gas-phase reaction LaCl2(OtBu) → LaCl2 + OtBu by a collision-limit estimate on ωB97M-V//PBE0-D3(BJ) (remark: not checked against measurements) => log10 of an upper bound on the high-pressure rate constant in s⁻¹ (200 °C) -37.1, log10 of an upper bound on the high-pressure rate constant in s⁻¹ (300 °C) -27.3, log10 of an upper bound on the high-pressure rate constant in s⁻¹ (400 °C) -20.4
aqueous F⁻ attack on cluster-modeled low-k organosilicate (SiF3-CH3) with Si-C bond rupture, no further explicit waters, etchant at 1 mol/L, associative path by LC-ωPBE-D3(BJ)/SMD//B3LYP-D4 (remark: this method missed its lab check; the change with temperature is unreliable; rough, as its top isn't a saddle; B3LYP-D4 and ωB97M-V disagree, so the saddle may be misplaced; with so few waters the separated reactants lie too high, so the etchant seems too reactive) => log10 of the Eyring rate per bond in s⁻¹ (80 °C, 1 mol/L of etchant) -26.1
Cr(CO)6 adsorbed at the fluorinated (0001) face of α-Al2O3, 15.3 bridging F per square nanometre, intact molecule, surface coverage 0.73 nm^-2 by HSE06-D3//r2SCAN+rVV10 (remark: not checked against measurements) => adsorption energy (negative if bound) -0.46 eV
Ga-doped layered hexagonal Al0.83Sc0.17N (8.33% of cation sites, layers held flat), zero pressure, one Al36Sc8Ga4N48 SQS by r2SCAN (remark: not checked against measurements) => energy relative to the wurtzite phase 182.5 meV per formula unit
cubic Y2O3 (Ia-3), B_O by HSE06 (remark: the host's gap may be too narrow) => transition level above valence band (0/-1) 4.40 eV, transition level below conduction band (0/-1) 1.25 eV
H-covered Si(001)-2×1, with its top three layers of Ge, reaction H* + H* → H2(g) (recombinative desorption; both atoms leave one Ge atom) with both atoms from the first of two neighbouring top atoms that aren't dimerised (GeH-H and GeH-H), 2.36 nm² cell by ωB97M-V//r2SCAN+rVV10 (remark: not checked against measurements; includes a rearrangement after desorption) => desorption energy of the gaseous product -0.17 eV
amorphous In-Ga oxide (In:Ga = 1:5), O atom (bonded to 3 Ga; 3.99 Å from the defect) at an O vacancy holding one H (charge -1; as H on metal; the missing O was bonded to 3 Ga; nearest metals Ga at 1.8 Å, Ga at 1.9 Å, Ga at 2.2 Å, Ga at 3.3 Å and Ga at 3.9 Å) by r2SCAN (remark: not checked against measurements; a learned potential made the glass; metals trap two of the electrons, and in HSE06 such forms are almost never as stable as charge +1; without the cell's charged background, about 0.2 eV higher per unit of positive charge; with the core hole its sign may differ) => initial-state O 1s binding-energy shift (relative to its element's mean in the defect-free film) 0.45 eV, initial-state O 1s binding-energy shift (relative to the same atom without the defect) 0.39 eV
gas-phase dissociative electron attachment e⁻ + HfMe(OMe) → Hf(OMe) + CH3⁻ by ωB97M-V//ωB97X-D3(BJ) (remark: not checked against measurements) => thermochemical threshold energy at 0 K 2.88 eV
RP-type layered perovskite Sr2TiO4, I4/mmm film, (001) orientation, biaxial strain of -1%, a ≤ b along the ideal Ruddlesden-Popper axes by LDA (remark: the same calculation in r2SCAN+rVV10 missed its lab check; r2SCAN+rVV10 missed a lab check of how strain shifts anatase's soft mode) => soft-mode frequency along a 160 cm-1, soft-mode frequency along b 160 cm-1, soft-mode frequency along c 223 cm-1, soft-mode share of the ionic permittivity along a 0.54, soft-mode share of the ionic permittivity along b 0.54, soft-mode share of the ionic permittivity along c 0.32
gas-phase reaction BiMe2(SMe) → BiMe2 + SMe by a collision-limit estimate on PBE0-D3(BJ) (remark: not checked against measurements) => log10 of an upper bound on the high-pressure rate constant in s⁻¹ (200 °C) -6.3, log10 of an upper bound on the high-pressure rate constant in s⁻¹ (300 °C) -2.0, log10 of an upper bound on the high-pressure rate constant in s⁻¹ (400 °C) 1.0
amorphous In-Zn-O with In:Zn = 1:3, H atom (of a hydroxyl; nearest O at 0.968 and 2.22 Å; its O has Zn at 2.05 Å (which has 4 O), Zn at 2.09 Å (4 O), Zn at 2.13 Å (5 O)) at interstitial H (charge +1; as a hydroxyl; nearest metals Zn at 2.3 Å, Zn at 2.4 Å, Zn at 2.5 Å, Zn at 2.6 Å and Zn at 2.7 Å) by HSE06 on r2SCAN geometries (remark: such values missed their lab check, which had only other elements; a learned potential made the glass) => quadrupole coupling C_Q of ²H 0.298 MHz, field-gradient asymmetry η 0.01
CH2CHCH2(ads) on Cu(111) by optB88-vdW//rev-vdW-DF2 (remark: the same calculation in rev-vdW-DF2 missed its lab check) => formation energy (against CH4(g) and H2(g)) 2.89 eV
second intermediate in the aqueous cleavage of the Si-O bond of SiF3-OSO2OH (a cluster model of SiO2 in sulfuric acid) by water (helped by H3PO4), 3 further explicit waters, etchant at 1 mol/L, associative path; at this point: adduct by ωB97M-V/SMD//B3LYP-D4 => Si-O Wiberg bond order (bond to the leaving group) 0.46, intrinsic atomic orbital charge on the central Si 1.98 e, intrinsic atomic orbital charge on the leaving O -0.94 e
gas-phase reaction AlCl3(NH2Me) → AlCl3 + MeNH2 by a collision-limit estimate on PBE0-D3(BJ) (remark: not checked against measurements) => log10 of an upper bound on the high-pressure rate constant in s⁻¹ (200 °C) -1.2, log10 of an upper bound on the high-pressure rate constant in s⁻¹ (300 °C) 2.1, log10 of an upper bound on the high-pressure rate constant in s⁻¹ (400 °C) 4.5
amorphous In-Ga-O with In:Ga = 3:1, In atom (bonded to 6 O at 2.10 to 2.44 Å), no defects, quench #4 by r2SCAN (remark: such values missed their lab check, which had only other elements; a learned potential made the glass) => quadrupole coupling C_Q of ¹¹⁵In -122 MHz, field-gradient asymmetry η 0.43
amorphous In-Ga-Zn-O (In:Ga:Zn = 2:1:2), Ga atom (neighbours O at 1.86, 1.86, 1.87 and 1.92 Å; H at 1.99 Å; nearest metal Zn at 2.89 Å; 1.99 Å from the defect) at interstitial H (charge 0; as H on metal; nearest metals Zn at 1.7 Å, Ga at 2.0 Å, In at 2.9 Å, In at 3.0 Å and Ga at 3.2 Å) by r2SCAN (remark: a learned potential made the glass; the structure isn't a minimum in HSE06; this method's Ga and In couplings were 30 to 70% too small in two measured radicals; the isotropic part lacks core polarization; this form is never the stable one in HSE06) => isotropic ⁶⁹Ga hyperfine coupling -116 MHz, principal ⁶⁹Ga hyperfine value (smallest in size) -112 MHz, principal ⁶⁹Ga hyperfine value (middle in size) -118 MHz, principal ⁶⁹Ga hyperfine value (largest in size) -119 MHz
gaseous MoOBr3, name: tribromooxomolybdenum by B2GP-PLYP-D3(BJ)//ωB97X-D3(BJ) (remark: not checked against measurements) => vertical ionization energy 8.16 eV, adiabatic ionization energy 8.02 eV, vertical electron affinity 2.47 eV, adiabatic electron affinity 2.96 eV, anion vertical detachment energy 3.23 eV
gaseous [Mo(NMe2)5]2 by ωB97M-V//PBE0-D3(BJ) (remark: a ground state's spin is unsure) => energy of the broken-symmetry singlet relative to the triplet 0.0 kJ/mol
the fcc Rh(111) / C40 VSi2(0001) junction, listed from the bottom up, matched at 3:1 surface cells, strained by up to 1.4%, close-packed rows parallel by RPBE (remark: the same calculation in r2SCAN missed its lab check; an idealized interface) => work of adhesion (between the lower Rh and the upper VSi2) 4.24 J/m²
fluorine substituting for oxygen in amorphous indium gallium zinc oxide (In:Ga:Zn = 3:2:1), for EF at the conduction band minimum and ½F2 and ½O2 reservoirs, at the oxygen site formerly bound to gallium at 1.85 and 1.97 Å and indium at 2.25 and 2.63 Å by r2SCAN (remark: a learned potential made the glass; not checked against measurements; one site in one model) => formation energy (charge +1) -0.59 eV
4H-SiC (P6_3mc), F_C–F_i, 4H polytype, charge +1, spin 1/2, on the quasi-cubic site of C, about C1 symmetry, nucleus: F with 2 Si at 1.76 to 1.80 Å, part of the defect, 2.95 Å from the atom with the most spin by HSE06 (remark: probably depends on the cell's size; in a test radical the isotropic part was over 25% off the all-electron value) => isotropic ¹⁹F hyperfine coupling a 895 MHz, axial ¹⁹F hyperfine coupling b (A∥ = a + 2b) -8.37 MHz
vacancy of Sb in free-standing monolayer antimonene (buckled honeycomb) by r2SCAN+rVV10 (remark: such values missed their lab check) => transition level above valence band (0/-1) 1.30 eV, transition level below conduction band (0/-1) 0.20 eV, transition level relative to the vacuum level (0/-1) -3.77 eV
monoclinic HfO2, C_O–Mg_Hf, charge +2, on the O site with 3 Hf at 2.04 to 2.14 Å, atom: Mg with 6 O at 1.96 to 2.44 Å and 1 C at 2.34 Å, part of the defect by r2SCAN ΔSCF (remark: such values missed their lab check, which had only other elements; the frozen core may make Mg's shifts 10 to 20% too large) => core-level Mg 2p binding-energy shift (relative to Mg on Hf's site at charge -2) 1.15 eV, initial-state part of the Mg 2p shift (relative to Mg on Hf's site at charge -2) 1.26 eV, final-state (screening) part of the Mg 2p shift (relative to Mg on Hf's site at charge -2) -0.11 eV
amorphous Ga2O3, Ga atom (bonded to 5 O; 3.90 Å from the defect) at an O vacancy (charge 0; the missing O was bonded to 2 Ga; nearest metals Ga at 1.3 Å, Ga at 1.6 Å, Ga at 3.0 Å, Ga at 3.5 Å and Ga at 3.7 Å) by r2SCAN (remark: such values missed their lab check; a learned potential made the glass; includes a lasting rearrangement of the glass) => quadrupole coupling C_Q of ⁷¹Ga -18.9 MHz, field-gradient asymmetry η 0.09
H2O* → OH* + H* on Mo(110) precovered with 6.2 Br/nm², slab cell with a surface area of 1.12 nm² by optB88-vdW//rev-vdW-DF2 (remark: the same calculation in rev-vdW-DF2 missed its lab check on clean surfaces' barriers; any barrier to entering the layer is left out) => energy of the transition state relative to the gas-phase reactant -0.07 eV
bare Pt(111), reaction MoCl5 → MoCl4* + Cl* at a full inhibitor layer of 3-hexyne (bound by hexyne → C6H9* + ½ H2; 3.0 per nm²), 1.67 nm² cell by r2SCAN+rVV10 (remark: a surface atom is drawn up, over an unknown barrier; an unconfirmed saddle) => reacting Mo-Cl distance at the transition state 2.37 Å, reacting Mo-Pt distance at the transition state 2.95 Å, reacting Cl-Pt distance at the transition state 3.30 Å
RhAl (Pm-3m), free-standing 0.77 nm thick (111) film, 9 atomic layers, both faces Al-terminated, 300 K, current along [10-1] by RPBE on rescaled r2SCAN geometries (remark: not checked against measurements) => ballistic conductance per width (Fermi level shifted by -0.2 eV) 5.98 G₀/nm, ballistic conductance per width (Fermi level shifted by -0.1 eV) 5.64 G₀/nm, ballistic conductance per width (Fermi level shifted by +0.1 eV) 5.78 G₀/nm, ballistic conductance per width (Fermi level shifted by +0.2 eV) 6.11 G₀/nm
α-quartz SiO2 (P3_221), V_O–V_Si, charge 0, atom: Si with 4 O at 1.61 to 1.69 Å, 1.4 Å from the defect by r2SCAN ΔSCF (remark: such values missed their lab check; the pair came apart as it relaxed; the frozen core may make Si's shifts 10 to 20% too large) => core-level Si 2p binding-energy shift (relative to the perfect crystal) 0.56 eV, initial-state part of the Si 2p shift (relative to the perfect crystal) 0.66 eV, final-state (screening) part of the Si 2p shift (relative to the perfect crystal) -0.10 eV
the gas-phase ion-pair formation e⁻ + BMeEt → BMe⁺ + C2H5⁻ + e⁻ by CCSD(T)//ωB97X-D3(BJ) (remark: not checked against measurements) => thermochemical threshold energy at 0 K 12.01 eV
a free-standing (001) film of 6 cation layers cut from monoclinic (P21/c) Hf0.5Zr0.5O2, Hf and Zr in alternate planes, with 1 H2O taken up on each face per 27 Å² cell by LDA on r2SCAN+rVV10 geometries (remark: not checked against measurements; sensitive to the arrangement of H) => magnitude of the difference between its faces' vacuum levels 0.09 eV
dissociation of adsorbed TiBr3 into TiBr2* and Br* on Al-terminated Al3Ti(110) by harmonic transition-state theory on RPBE//rev-vdW-DF2 (remark: no saddle was found on the path) => log10 of the backward rate constant in s⁻¹ (300 °C, per site at unit coverages) 12.1
[Cd(H2O)7]²⁺ + H3SiO4⁻ = [Cd(H3SiO4)(H2O)5]⁺ + 2 H2O (aqueous), ligand, in any protonation state: silicate by LC-ωPBE-D3(BJ)/SMD//B3LYP-D4 with no outer waters (remark: the same calculation in ωB97M-V/SMD missed its lab check; the method's mean absolute error on like measurements is 8.8 log units) => log10 of the binding constant at 25 °C 10.4